First-principles data

| crystal | space group | case | functional | remark | total spin moment per cell [Bohr magnetons] | max. atomic spin moment m_s [Bohr magnetons] |
|---|---|---|---|---|---|---|
| hexagonal graphite (carbon) | - | neutral vacancy (site 2 of 2), 48-atom cell | rev-vdW-DF2 | doubtful | 0.229 | 0.041 |
| BeCo2O3 | Imm2 | neutral Be vacancy, 30-atom cell | PBEsol | - | 0.000 | 2.194 |
| TiPN3 | Amm2 | vanadium at the Ti position, 1 in 6 | r2SCAN | - | 1 | 0.827 |
| tungsten(IV) selenide | - | Nb at the W position in a sheet, 25% Nb | r²SCAN+rVV10 | doubtful: the moment doesn't fit the electron count, so bands are partly filled on this k-mesh | 0.625 | 0.118 |